DFT results

r²SCAN run on Ni2RhPdGe2 in P4mm finished: E_form = -0.44 eV/atom
r²SCAN+U run on trigonal SmCrTeO6 in P-31c, no. 163 finished: incompressibility = 158 GPa